Simulation summary

Formula  Space group  System  Functional  Computed E$_{g}$ [eV]
LaBrClI  P-1  2 + 2 superlattice  SCAN+rVV10  3.14